Calculated properties

When AgAs2 (P21/c) is calculated with LDA, the effective mass of electrons is 0.17 m_e.
When In3BAs2Sb2 (Cm) is calculated with PBEsol, the θD^el is 248.6 K.
We ran LDA on a (11-20) slab of IrRbTe2 (R-3m) (8.2-Å-thick slab) and found that its calculated bandgap energy is 0.22 eV.
We ran HSE06 on the (100) surface of La3Pt3Ni (Imm2) (4.0 Å film) and found that its work function φ is 2.85 eV.
When a neutral Nb-on-Zr antisite in ZrNb2N3 (R32) (48-atom cell) is calculated with HSE12, the average DOS within approximately ±0.4 eV of the Fermi level is 0.240 states/eV per atom.
We ran HSE06 on the (100) surface of K3F2Br (Immm) (8.5 Å film) and found that its calculated bandgap energy is 4.80 eV.
We ran EV93 on the (010) surface of Cs2Cd2OSe2 (C2/m) (4.3 Å film) and found that its calculated lowest direct bandgap is 1.225 eV.
When Si incorporated on the C sublattice (site 4 of 4) in NbTa7C8 (P2/m) (on 1 of 16 sublattice sites) is calculated with PBEsol, the substitution energy E_sub is 3.60 eV.
When a neutral native K interstitial in RuKTeO6 (P312) (periodic cell with 27 atoms) is calculated with r²SCAN+D3(BJ) (remark: not the ground state), the calculated maximum gap around the Fermi energy is 1.278 eV and the calculated E_LUMO − E_HOMO is 0.050 eV.
When a neutral In interstitial in RuIn2 (P4/mmm) (24-atom cell, In-rich) is calculated with AM05 (remark: doubtful: it includes the strain energy of another functional's geometry), the formation energy is 1.45 eV.
We ran r2SCAN on Hf4SiC2 (Cmcm) and found that its average DOS within approximately ±0.4 eV of the Fermi level is 0.364 states/eV per atom, its arithmetic mean of the Voigt and Reuss shear moduli is 116.4 GPa, its Hill-averaged Young's modulus is 288.5 GPa, its Voigt-Reuss-Hill Poisson ratio ν_VRH is 0.239, its polycrystalline longitudinal elastic wave velocity vl is 5.367 km/s and its aggregate shear-wave velocity VS is 3.143 km/s.
When the (110) surface of Ti3TaCoAl5 (P4mm) (4.0 Å film) is calculated with HSE06, the calculated bandgap energy is 0.00 eV.
When Ba2TiSnS6 (P4mm) is calculated with r2SCAN, the volume per atom is 25.8 Å3/atom.
We ran MACE-MPA-0 (machine-learned potential) on Ti3Se (Cmcm) and found that its lowest optical-branch frequency at the BZ center (negative for an imaginary mode) is 92.63 1/cm.
When the (0001) surface of Ba3CrN3 (P63/m) (5.4 Å film) is calculated with r2SCAN, the electron affinity is 1.64 eV.
We ran HSE06 on the (11-20) surface of Rb2NaIrCl6 (P-3m1) (14.0 Å film) and found that its calculated lowest direct bandgap is 3.420 eV.
When a 2D form of Ga2Fe2S5 (P-3m1) (2-layer-thick film) is calculated with r2SCAN (remark: not the ground state), the net spin moment is 0.89 μB per atom.
When a neutral Se vacancy defect in MnCuTlSe2 (I-4m2) (periodic cell with 25 atoms) is calculated with r²SCAN+rVV10 (remark: not the ground state), the cell spin magnetic moment is 25 μB and the maximum spin magnetic moment on a single atom is 4.455 μB.
We ran r²SCAN+rVV10 on Fe2TiZrH2 (C2/m) (remark: doubtful: the cells may be in different spin or electronic states, so their differences needn't come from the stated change) and found that its volume per atom is 10.2 Å3/atom.
When a neutral Au vacancy defect in Au2Pd7 (P-31m) (periodic cell with 27 atoms) is calculated with HSE03, the average DOS within approximately ±0.4 eV of the Fermi level is 1.154 states/eV per atom.
When Ir3Co5RhTi3 (P2/m) is calculated with HSE06, the enthalpy of formation is -0.26 eV atom⁻¹.
We ran r2SCAN on a (001) slab of elemental iron (Fe) (Fm-3m) (10.2-Å-thick slab) (remark: doubtful) and found that its net spin moment is 2.71 μB per atom.
When the (110) surface of CaBi2O4 (C2/m) (13.3 Å film) is calculated with SOGGA, the electron affinity is 3.46 eV.
We ran PBEsol on As incorporated on the Ga sublattice in B2 GaCo (on 1 of 16 sublattice sites) and found that its average DOS within approximately ±0.4 eV of the Fermi level is 0.599 states/eV per atom, its spin polarization near the Fermi level is 16.88 %, its cell spin magnetic moment is 4.338 μB and its maximum spin magnetic moment on a single atom is 0.316 μB.